Simulation summary

formula, case, method, nickel–fluorine distance [Å], nickel–oxygen distance [Å], nickel–nitrogen distance [Å], angle F-Ni-N [degrees], angle F-Ni-O [degrees], angle N-Ni-O [degrees]
gaseous NiF(dmap)⁺, "doublet, cation of: (1-dimethylamino-2-propoxo)fluoronickel", ωB97X-D3(BJ), 1.708, 1.681, 1.865, 98, 171, 90